[r²SCAN] Co at the Σ3 (111)[1-10] symmetric tilt grain boundary in fcc Cu, one solute atom per 0.66 nm² (remark: this method missed its lab check): segregation energy at the preferred site with respect to the substitutional position in bulk Cu (negative = exothermic) = 0.01 eV